Relaxed structures from a DFT study of the P vacancy at the P core of the perfect 60° dislocation in InP (F-43m)

They can include metastable forms and reference structures, such as a clean host or a free molecule. Learned potentials proposed many of the starting structures, and made any amorphous part.

The defect in the dipole's cell (In288P287, charge +3), relaxed in r2SCAN:
575
Lattice="19.6787 -20.5315 -0.9592 23.5939 20.5315 0.4259 0 0 16.707" pbc="T T T"
P 25.756 -0.476 -0.319
P 23.938 -3.853 -0.039
In 19.074 -2.985 -0.022
In 26.352 -2.991 -0.034
P 21.719 -7.264 0.133
In 24.125 -6.414 0.109
P 16.716 -3.873 0.096
P 31.582 -3.569 0.108
P 21.513 -17.537 0.193
In 23.958 -16.65 0.19
P 24.132 -14.089 0.221
In 26.571 -13.249 0.245
P 26.643 -10.668 0.209
In 21.783 -9.827 0.203
In 29.075 -9.798 0.246
P 29.094 -7.189 0.161
In 16.906 -6.43 0.227
In 31.523 -6.223 0.211
In 12.032 -3.195 0.17
In 16.811 -16.703 0.251
P 16.957 -14.149 0.317
In 19.347 -13.254 0.252
P 19.385 -10.695 0.254
In 14.619 -9.852 0.42
In 34.215 -2.894 0.411
P 12.241 -10.709 0.538
P 14.545 -7.305 0.47
In 9.827 -6.579 0.612
P 42.154 -0.477 0.565
In 37.492 0.428 0.605
P 7.422 -7.313 0.733
P 9.772 -4.055 0.74
P 35.017 -0.419 0.688
P 38.003 2.952 0.759
In 5.357 -2.932 0.902
In 33.446 4.063 0.936
In 35.855 7.299 0.887
P 6.099 -0.446 1.038
P 33.439 6.571 0.996
In 1.322 0.462 1.078
P 31.088 3.182 1.068
In 31.021 10.692 1.09
In 8.629 0.354 1.243
P 9.185 2.891 1.188
In 28.662 7.354 1.171
P 28.625 9.882 1.196
P 11.764 6.262 1.317
P 26.312 6.422 1.307
P 14.206 9.823 1.284
P 21.484 9.806 1.348
In 16.646 10.672 1.342
In 23.883 10.686 1.305
P 23.953 13.243 1.336
P 16.727 13.252 1.336
In 26.345 14.146 1.283
In 11.72 3.64 1.374
In 26.449 3.878 1.366
P 19.109 6.382 1.407
In 14.183 7.217 1.358
In 21.52 7.247 1.384
In 19.175 14.088 1.366
P 19.405 16.65 1.427
P 26.552 16.698 1.368
In 21.861 17.537 1.421
P 16.843 2.956 1.505
P 24.106 2.957 1.489
In 19.271 3.825 1.511
P 14.812 -0.531 1.593
P 29.318 -0.421 1.735
In 17.246 0.414 1.665
In 24.538 0.429 1.74
P 22.17 -0.468 1.763
In 22.687 -2.993 2.028
In 31.423 0.859 2.028
P 20.303 -3.86 2.068
P 27.683 -3.805 2.091
In 15.447 -3.034 2.136
In 30.126 -2.894 2.133
P 25.377 -7.248 2.211
In 20.506 -6.416 2.218
In 27.8 -6.381 2.231
P 17.94 -17.582 2.334
In 20.352 -16.668 2.29
P 20.524 -14.109 2.337
In 22.936 -13.236 2.313
P 22.993 -10.671 2.296
In 18.203 -9.84 2.348
In 25.413 -9.822 2.292
P 18.126 -7.288 2.296
P 32.734 -7.165 2.323
In 15.812 -13.278 2.416
P 15.833 -10.742 2.449
P 30.276 -10.722 2.35
In 35.208 -6.39 2.462
In 13.301 -6.343 2.52
P 35.401 -3.814 2.507
P 13.069 -3.743 2.506
In 11.048 -9.876 2.63
In 37.921 -2.997 2.563
P 10.995 -7.347 2.702
P 38.586 -0.492 2.689
In 41.041 0.418 2.667
In 6.31 -6.411 2.843
In 34.056 0.674 2.814
P 6.464 -3.871 2.94
In 8.839 -2.983 2.875
In 36.947 3.912 2.861
P 34.555 3.158 3
P 37.011 6.44 2.955
P 9.935 -0.7 3.123
P 2.486 -0.436 3.145
In 4.952 0.455 3.136
In 32.259 7.385 3.097
P 5.479 2.989 3.224
In 29.916 4.051 3.169
P 29.87 6.562 3.245
P 32.224 9.905 3.164
In 7.975 3.805 3.282
P 8.096 6.381 3.297
In 27.452 10.734 3.296
In 10.549 7.2 3.383
In 25.116 7.281 3.399
P 17.855 9.797 3.435
P 25.075 9.832 3.385
In 13.004 10.748 3.357
In 20.28 10.658 3.437
P 27.509 13.277 3.351
In 22.779 14.104 3.431
P 13.079 2.81 3.522
P 27.645 3.012 3.46
P 15.434 6.355 3.465
P 22.734 6.392 3.473
In 17.872 7.225 3.487
P 20.363 13.222 3.45
P 23.012 16.661 3.499
In 25.426 17.585 3.46
P 20.511 2.961 3.615
In 15.555 3.786 3.572
In 22.899 3.84 3.565
In 13.887 0.398 3.741
P 18.525 -0.466 3.786
In 20.916 0.423 3.805
In 28.079 0.501 3.786
P 25.758 -0.471 3.864
P 23.941 -3.848 4.143
In 19.066 -2.986 4.119
In 26.355 -2.988 4.145
P 16.718 -3.9 4.198
P 21.719 -7.26 4.315
P 29.092 -7.192 4.337
In 24.126 -6.41 4.287
P 31.579 -3.571 4.283
P 21.521 -17.541 4.37
In 16.808 -16.7 4.431
In 23.969 -16.668 4.357
P 24.136 -14.103 4.399
In 26.577 -13.266 4.426
In 19.343 -13.25 4.429
P 19.384 -10.691 4.436
P 26.644 -10.681 4.387
In 21.782 -9.822 4.382
In 29.074 -9.802 4.423
In 16.917 -6.453 4.379
In 31.521 -6.225 4.386
P 16.955 -14.147 4.499
In 14.626 -9.899 4.519
P 14.562 -7.363 4.483
In 34.21 -2.894 4.586
P 12.234 -10.704 4.695
P 42.188 -0.476 4.743
In 9.83 -6.562 4.822
In 37.481 0.429 4.78
P 7.423 -7.305 4.922
In 12.026 -3.08 4.86
P 35.008 -0.418 4.863
P 38.001 2.951 4.935
P 9.739 -4.046 4.972
In 5.368 -2.935 5.022
In 8.667 0.294 5.092
In 33.445 4.062 5.109
In 35.849 7.303 5.052
P 6.13 -0.462 5.199
P 31.089 3.179 5.242
P 33.436 6.57 5.167
In 1.375 0.452 5.256
In 28.66 7.356 5.346
In 31.02 10.7 5.267
P 9.198 2.847 5.36
P 28.625 9.884 5.372
In 26.349 14.148 5.446
In 26.446 3.877 5.542
P 11.766 6.252 5.485
P 26.311 6.422 5.483
In 14.183 7.212 5.541
P 14.207 9.819 5.459
P 21.485 9.807 5.523
In 16.647 10.669 5.518
In 23.885 10.688 5.478
P 23.957 13.244 5.508
P 16.73 13.25 5.512
In 19.178 14.089 5.543
P 26.56 16.7 5.526
In 11.722 3.628 5.569
P 19.111 6.384 5.584
In 21.521 7.248 5.559
P 19.417 16.65 5.605
In 21.877 17.54 5.602
P 16.851 2.94 5.681
P 24.102 2.956 5.665
In 19.27 3.828 5.685
P 14.965 -0.567 5.875
P 22.14 -0.465 5.937
P 29.32 -0.421 5.911
In 17.337 0.406 5.867
In 24.517 0.425 5.914
P 20.278 -3.851 6.235
In 22.668 -2.99 6.201
In 31.424 0.859 6.211
P 27.685 -3.804 6.268
In 15.572 -3.089 6.301
In 30.128 -2.894 6.311
P 25.378 -7.246 6.386
In 20.493 -6.408 6.392
In 27.801 -6.38 6.407
P 17.94 -17.584 6.508
In 20.35 -16.663 6.458
P 20.521 -14.106 6.511
In 22.932 -13.233 6.48
P 22.993 -10.669 6.47
P 30.276 -10.729 6.525
In 18.189 -9.836 6.525
In 25.412 -9.819 6.463
P 18.111 -7.281 6.475
P 32.732 -7.167 6.498
In 15.805 -13.256 6.59
P 15.809 -10.714 6.614
In 13.425 -6.717 6.641
In 35.206 -6.392 6.636
P 13.376 -4.22 6.642
P 35.397 -3.815 6.68
In 37.916 -2.997 6.733
In 11.028 -9.922 6.804
In 41.034 0.418 6.825
P 11.01 -7.404 6.876
P 38.581 -0.492 6.858
In 6.262 -6.464 7.026
In 34.057 0.677 6.992
In 36.947 3.916 7.033
P 6.295 -3.925 7.135
In 8.658 -3.17 7.096
P 11.632 -1.2 7.053
P 37.008 6.446 7.122
P 34.555 3.161 7.174
P 9.519 -0.747 7.311
P 2.547 -0.438 7.333
In 5.042 0.444 7.321
In 29.912 4.041 7.343
In 32.25 7.363 7.271
P 32.205 9.879 7.339
P 5.484 2.984 7.408
In 7.98 3.761 7.439
P 29.86 6.551 7.421
P 8.104 6.35 7.476
In 13.003 10.745 7.531
In 27.437 10.712 7.473
P 27.466 13.251 7.53
P 27.64 3.006 7.635
P 15.445 6.356 7.639
P 22.728 6.388 7.65
In 10.552 7.19 7.552
In 25.11 7.272 7.575
P 17.861 9.803 7.611
P 25.061 9.821 7.561
In 20.285 10.663 7.613
P 20.371 13.227 7.626
In 22.79 14.109 7.606
In 25.466 17.587 7.638
P 13.107 2.844 7.682
In 15.557 3.779 7.743
In 22.895 3.837 7.742
In 17.875 7.231 7.664
P 23.04 16.666 7.676
In 13.565 0.318 7.843
P 20.507 2.961 7.791
P 18.524 -0.466 8.018
P 25.752 -0.475 8.034
In 20.915 0.426 8.004
In 28.074 0.495 7.958
P 23.934 -3.85 8.313
In 19.088 -2.983 8.322
In 26.349 -2.991 8.319
P 16.743 -3.886 8.433
P 21.514 -17.536 8.539
In 23.957 -16.648 8.523
P 21.714 -7.259 8.486
P 29.093 -7.19 8.513
In 24.122 -6.411 8.461
P 31.58 -3.57 8.46
In 16.807 -16.698 8.603
P 24.131 -14.088 8.568
In 19.341 -13.251 8.605
In 26.572 -13.255 8.583
P 19.379 -10.691 8.609
P 26.642 -10.673 8.557
In 21.777 -9.822 8.555
In 29.074 -9.799 8.595
In 16.924 -6.442 8.572
In 31.522 -6.225 8.562
In 12.069 -3.264 8.592
P 16.951 -14.144 8.669
In 14.644 -9.939 8.743
P 14.598 -7.413 8.753
In 34.213 -2.894 8.763
P 12.24 -10.726 8.867
P 42.165 -0.473 8.904
In 9.821 -6.606 8.984
P 35.013 -0.418 9.039
In 37.486 0.43 8.955
P 7.412 -7.33 9.092
P 9.775 -4.092 9.134
P 38 2.953 9.109
In 35.85 7.285 9.229
In 5.37 -2.94 9.269
In 33.444 4.054 9.285
P 33.434 6.561 9.342
P 6.203 -0.463 9.44
In 1.339 0.46 9.393
P 31.086 3.171 9.417
In 31.012 10.677 9.445
In 8.747 0.375 9.515
In 28.656 7.346 9.524
P 28.616 9.873 9.55
P 9.239 2.896 9.57
P 14.21 9.826 9.635
In 26.344 14.145 9.634
In 11.787 3.657 9.737
In 26.446 3.873 9.719
P 11.774 6.271 9.665
P 26.307 6.417 9.66
In 14.195 7.222 9.71
In 21.518 7.246 9.736
P 21.483 9.806 9.701
In 16.65 10.675 9.693
In 23.882 10.686 9.656
P 23.953 13.243 9.689
P 16.73 13.254 9.687
In 19.178 14.09 9.715
P 26.559 16.7 9.73
P 24.102 2.954 9.841
P 19.109 6.381 9.761
P 19.41 16.652 9.775
In 21.867 17.54 9.761
P 16.843 2.95 9.86
In 19.266 3.822 9.863
P 14.817 -0.54 10.029
P 22.16 -0.469 10.115
P 29.315 -0.425 10.086
In 17.224 0.406 10.051
In 24.529 0.426 10.091
P 20.301 -3.857 10.425
P 27.68 -3.806 10.444
In 22.684 -2.993 10.384
In 31.422 0.85 10.382
In 15.509 -3.026 10.483
In 30.124 -2.897 10.486
In 20.348 -16.665 10.634
P 22.988 -10.667 10.647
In 25.409 -9.821 10.638
P 25.374 -7.247 10.562
In 20.504 -6.413 10.575
In 27.798 -6.383 10.583
P 17.935 -17.576 10.687
P 20.519 -14.106 10.689
In 22.931 -13.232 10.659
P 30.277 -10.716 10.7
In 18.198 -9.841 10.706
P 18.124 -7.287 10.659
P 32.735 -7.162 10.674
P 13.229 -4.029 10.718
In 15.813 -13.286 10.779
P 15.831 -10.752 10.819
In 13.365 -6.569 10.806
In 35.209 -6.388 10.813
P 35.401 -3.812 10.858
In 37.921 -2.994 10.91
In 11.043 -9.94 10.973
P 11.005 -7.422 11.044
P 38.585 -0.489 11.036
In 41.039 0.423 11.004
In 6.284 -6.457 11.202
In 34.056 0.672 11.169
In 36.945 3.909 11.213
P 6.405 -3.911 11.331
In 8.809 -3.196 11.31
P 37.008 6.437 11.304
In 4.91 0.486 11.443
P 34.553 3.156 11.352
In 32.252 7.356 11.448
P 2.464 -0.433 11.477
In 29.913 4.035 11.519
P 32.212 9.872 11.514
P 5.469 3.006 11.568
In 7.959 3.825 11.623
P 8.096 6.395 11.64
P 29.861 6.544 11.597
In 10.552 7.209 11.728
P 25.064 9.824 11.738
In 27.44 10.717 11.65
In 13.006 10.751 11.707
P 27.482 13.259 11.709
P 9.668 -0.776 11.818
P 27.64 3.002 11.812
P 15.447 6.373 11.819
P 22.73 6.389 11.826
In 17.88 7.238 11.84
In 25.111 7.274 11.752
P 17.86 9.807 11.787
In 20.283 10.663 11.79
P 20.361 13.226 11.803
In 22.776 14.105 11.782
P 23.001 16.662 11.848
In 25.409 17.586 11.806
P 13.122 2.85 11.87
In 15.566 3.803 11.922
In 22.897 3.838 11.918
P 20.51 2.962 11.968
In 13.71 0.354 12.147
In 28.076 0.493 12.138
P 18.528 -0.462 12.159
P 25.754 -0.477 12.214
In 20.916 0.424 12.163
P 23.937 -3.851 12.499
In 19.073 -2.979 12.485
In 26.351 -2.992 12.5
In 24.123 -6.413 12.642
P 16.724 -3.887 12.575
P 31.581 -3.57 12.635
P 21.514 -17.537 12.715
In 23.957 -16.653 12.705
P 24.133 -14.09 12.744
P 26.642 -10.669 12.735
In 21.778 -9.823 12.738
P 21.715 -7.261 12.673
P 29.094 -7.19 12.689
In 16.917 -6.443 12.741
In 31.522 -6.224 12.739
In 16.807 -16.696 12.791
In 19.341 -13.25 12.786
In 26.571 -13.25 12.769
P 19.379 -10.69 12.796
In 29.075 -9.799 12.775
P 16.951 -14.141 12.87
In 14.632 -9.91 12.901
P 14.572 -7.376 12.883
In 12.14 -3.452 12.905
In 34.213 -2.894 12.939
P 11.582 -0.94 12.954
P 12.239 -10.722 13.052
P 42.168 -0.476 13.085
In 37.486 0.43 13.133
In 9.807 -6.704 13.167
P 35.012 -0.417 13.218
P 7.39 -7.366 13.273
P 9.805 -4.209 13.346
P 38 2.954 13.29
In 5.312 -2.947 13.401
In 35.852 7.288 13.409
In 33.445 4.056 13.464
P 33.435 6.563 13.522
P 5.931 -0.431 13.569
In 1.344 0.461 13.588
In 8.338 0.468 13.63
P 31.088 3.175 13.597
In 31.002 10.646 13.619
P 9.164 2.914 13.723
In 28.651 7.333 13.699
P 28.605 9.857 13.726
P 11.759 6.273 13.837
P 26.301 6.41 13.837
P 14.206 9.828 13.812
In 23.882 10.685 13.833
In 26.333 14.141 13.805
In 11.737 3.655 13.889
In 26.443 3.867 13.896
P 19.115 6.392 13.938
In 14.185 7.223 13.887
In 21.524 7.251 13.913
P 21.483 9.809 13.877
In 16.648 10.674 13.871
P 23.944 13.241 13.863
P 16.728 13.254 13.865
In 19.176 14.09 13.896
P 26.515 16.696 13.885
P 24.098 2.95 14.019
P 16.859 2.964 14.036
In 19.278 3.837 14.039
P 19.408 16.652 13.956
In 21.865 17.54 13.95
P 14.989 -0.533 14.242
In 17.343 0.435 14.235
P 22.146 -0.469 14.29
P 29.321 -0.423 14.264
In 24.521 0.42 14.267
P 20.274 -3.854 14.602
P 27.685 -3.805 14.622
In 22.666 -2.995 14.56
In 31.427 0.855 14.564
P 25.38 -7.247 14.74
In 15.583 -3.032 14.668
In 30.129 -2.896 14.664
In 20.354 -16.668 14.815
In 22.936 -13.236 14.837
P 22.995 -10.672 14.823
In 25.414 -9.819 14.818
P 18.102 -7.274 14.841
In 20.49 -6.41 14.754
In 27.802 -6.381 14.761
P 17.943 -17.588 14.863
P 20.525 -14.11 14.864
P 30.276 -10.722 14.88
In 18.184 -9.831 14.887
P 32.732 -7.164 14.853
In 15.801 -13.239 14.964
P 15.798 -10.69 15.012
In 13.414 -6.662 15.024
In 35.207 -6.391 14.992
P 13.365 -4.144 14.969
P 35.398 -3.814 15.036
In 37.916 -2.997 15.089
In 11.04 -9.945 15.166
P 11.023 -7.43 15.239
P 38.583 -0.493 15.213
In 41.037 0.415 15.183
P 11.423 -0.899 15.285
In 34.061 0.676 15.349
In 6.256 -6.477 15.371
In 8.664 -3.201 15.385
In 36.948 3.917 15.393
P 6.294 -3.938 15.475
P 34.556 3.162 15.532
P 37.009 6.448 15.487
In 32.252 7.358 15.628
P 9.303 -0.708 15.662
P 2.452 -0.432 15.688
In 4.895 0.485 15.71
In 29.912 4.039 15.698
P 32.21 9.873 15.695
P 5.459 3.005 15.758
In 7.95 3.816 15.813
P 8.091 6.39 15.828
P 29.861 6.548 15.776
In 27.434 10.707 15.828
In 10.548 7.199 15.912
In 25.111 7.27 15.93
P 25.059 9.818 15.916
In 13.003 10.749 15.887
P 27.459 13.245 15.882
P 13.107 2.927 16.031
P 27.641 3.004 15.99
P 15.449 6.384 15.992
P 22.729 6.388 16.005
In 17.882 7.244 16.017
P 17.862 9.812 15.965
In 20.286 10.666 15.968
P 20.366 13.228 15.982
In 22.782 14.107 15.963
P 23.013 16.664 16.032
In 25.429 17.584 16.002
In 13.582 0.43 16.137
P 20.511 2.962 16.146
In 15.575 3.817 16.095
In 22.898 3.837 16.097
In 28.077 0.495 16.313
P 18.55 -0.464 16.36
In 20.934 0.428 16.359
